Calculations on the reaction MoI4(g) + 10/3 SiH3CH3(g) → MoSi2(s) + 4/3 SiI3CH3(g) + 4 H2(g) + 2 CH4(g) with ωB97M(2) with measured sublimation enthalpies and rev-vdW-DF2's formation energy of the solid (remark: the same calculation in ωB97M-V missed its lab check) yield a ΔH$_r$ at 298 K of -4.71 eV. Calculations on the net reaction Ni(CH$_2$CHCH$_2$)$_2$(gas) + 12 H$_2$O(gas) → Ni(solid) + 6 CO$_2$(gas) + 17 H$_2$(gas) with CCSD(T) with measured sublimation enthalpies yield a ΔH$_r$ at 298 K of 4.19 eV. Calculations on the reaction W((CH3)3CN)2(N(CH3)2)2(g) + 2 (CH3)2NNH2(g) → W(s) + 4 HN(CH3)2(g) + 3 CH3NCH2(g) + CH3CN(g) with ωB97M-V with measured sublimation enthalpies (remark: this method missed its lab check) yield a ΔH$_r$ at 298 K of 2.24 eV. With CCSD(T) with measured sublimation enthalpies, we obtain for the overall reaction MoCl5(g) + (5/3) Al(CH3)3(g) → Mo(s) + (5/3) AlCl3(g) + (5/2) C2H6(g) a ΔH$_r$ at 298 K of -7.48 eV. Calculations on the reaction Rh(acac)(cod)(g) → Rh(s) + cod(g) + 4/5 Hacac(g) + 3/10 C2H2(g) + 2/5 CO(g) (Hacac: acetylacetone (enol), acac: acetylacetonate, cod: 1,5-cyclooctadiene) with ωB97M-V with measured sublimation enthalpies (remark: this method missed its lab check) yield a ΔH$_r$ at 298 K of 0.58 eV. Calculations on the platinum film growth reaction Pt(CH$_3$)$_2$(CO)$_2$(g) + 2 NH$_3$(g) → Pt(s) + 2 HCN(g) + 2 CO(g) + 5 H$_2$(g) with ωB97M-V with measured sublimation enthalpies (remark: this method missed its lab check) yield a ΔH$_r$ at 298 K of 3.78 eV. With ωB97M(2) with measured sublimation enthalpies, we obtain for the reaction Ir(hfac)(CO)2(g) + 15/2 N2O(g) → Ir(s) + 5/2 CF2O(g) + 9/2 CO2(g) + 15/2 N2(g) + HF(g) (hfac: hexafluoroacetylacetonate) (remark: the same calculation in ωB97M-V missed its lab check) a ΔH$_r$ at 298 K of -23.17 eV. Calculations on the reaction Ru(EtCp)(dmpd)(g) + 25 H2O(g) → Ru(s) + 11 CO2(g) + 3 CO(g) + 35 H2(g) (dmpd: 2,4-dimethylpentadienyl) with ωB97M-V with measured sublimation enthalpies (remark: this method missed its lab check) yield a ΔH$_r$ at 298 K of 13.53 eV. With ωB97M-V with measured sublimation enthalpies and rev-vdW-DF2's formation energy of the solid, we obtain for the reaction Ti(N(CH3)2)2Cl2(g) + 6 SiHCl3(g) → TiSi2(s) + 3 SiCl4(g) + 2 CH3NCH2(g) + SiCl2(g) + H2(g) + 6 HCl(g) (remark: this method missed its lab check) a ΔH$_r$ at 298 K of 7.90 eV. Calculations on the reaction Sc(Me-amd)3(g) + SiH3CH3(g) → ScSi(s) + 3 C2H4(g) + 6 HCN(g) + 11/2 H2(g) + CH4(g) (Me-amd: N,N'-dimethylacetamidinate) with ωB97M-V with measured sublimation enthalpies and rev-vdW-DF2's formation energy of the solid (remark: this method missed its lab check) yield a ΔH$_r$ at 298 K of 12.07 eV.